VTiTaC₃ [I4mm] was studied in DFT-PBEsol, where its DOS near EF (about ±0.2 eV) equals 0.433 states/eV per atom. Sr₂Ti₂Sb₂OF₂ [I4/mmm] was studied in DFT-PBE, where its DOS near EF (about ±0.2 eV) equals 0.398 states/eV per atom. hcp Ca [P6₃/mmc] (relaxed from Cmcm) was studied in DFT-PBE, where its DOS near EF (about ±0.2 eV) equals 1.179 states/eV per atom, its intraband plasma frequency ωp (isotropic average) equals 3.645 eV, its ab-plane unscreened plasma frequency equals 3.270 eV, its c-axis Drude plasma frequency equals 4.297 eV, its ρ × λ (directional average) equals 19.95 10⁻¹⁶ Ω m² and its resistivity–mean free path product in the basal plane equals 25.64 10⁻¹⁶ Ω m². PtNiTe₂ [R3m] was studied in DFT-PBEsol, where its DOS near EF (about ±0.2 eV) equals 0.501 states/eV per atom and its average electron speed at the Fermi level equals 6.984 10⁵ m/s. YScPb [I4/mmm] (-0.75% biaxial strain parallel to (001)) was studied in DFT-r2SCAN, where its DOS near EF (about ±0.2 eV) equals 1.178 states/eV per atom, its strain energy Es equals 1.346 meV per atom and its average in-plane stress (tensile positive) equals -1.095 GPa. Within GFN1-xTB (tight binding), an isolated sheet of NbWS₄ is found to have a DOS near EF (about ±0.2 eV) of 0.782 states/eV per atom and an average two-dimensional elastic modulus E2D of 72.16 N/m. NbMo [Pm3̄m] (in the WMo lattice) was studied in DFT-PBE, where its DOS near EF (about ±0.2 eV) equals 0.551 states/eV per atom and its average electron speed at the Fermi level equals 8.870 10⁵ m/s. Within PBE+D2, NbMoS₄ [P6̄m2] (-0.75% [112̄0] uniaxial strain) is found to have a DOS near EF (about ±0.2 eV) of 0.426 states/eV per atom.